TaW2Fe9 (No. 166)
functional: DFT (PBE)
largest spin moment on one atom: 0.970 μB

MnTiO3-I, -4.5% biaxial (0001) strain at constant perpendicular cell length
functional: DFT (PBEsol)
largest spin moment on one atom: 4.019 μB
energy relative to the unstrained cell: 65.16 meV/atom
mean in-plane stress, positive in tension: -23.46 GPa
observed: unstrained MnTiO3 (trigonal, R-3): ordered moment 4.55 μB (for Mn, 4.2 K)